Simulation summary

single Ru atom adsorbed on the Cu(100) surface at 1/4 ML N coverage
functional: r2SCAN+rVV10
remark: this method missed its lab check on metal adatoms; the added element's arrangement is assumed
atomic adsorption energy with respect to the isolated atom (negative means binding): -4.576 eV